Computed values

AuSi4Sb2 [C2/m], +2% biaxial strain in the (001) plane by HISS => atomic volume 22.0 A^3/atom
NbPd3Pt5 [Imm2] by r²SCAN (remark: doubtful: the average over energy may be far from the value at the Fermi level itself, and can even change the other way) => near-Fermi-level density of states (DOS, window half-width ≈ 0.2 eV) 0.808 states/eV per atom
cubic GaPdTa₆ [Pm-3, No. 200] by PET-OMat-S (machine-learned potential) => atomic volume 17.4 A^3/atom
Ga13C2 [R-3m] by HSE06 => formation energy 0.18 eV/atom
FeSiAl [I4mm] by PBEsol+DMFT => max. long-lived d moment (PM state) 0.594 Bohr magnetons, maximum short-time (τ = 0) d-shell moment 1.688 Bohr magnetons, m*/m_band 2.175
rhombohedral NbCu₃Se₃Te [R3m, No. 160] by vdW-DF => formation energy -0.42 eV/atom
monoclinic SnTeS₄ [P2/m, No. 10], shear strain of +1.5% between the [100] and [010] directions by GW (G0W0@r2SCAN) => calculated band-gap energy 1.37 eV
K2NiF4-type Ca2GeO4 [I4/mmm], -1.5% biaxial strain in the (001) plane by r²SCAN => effective mass of electrons 0.44 m₀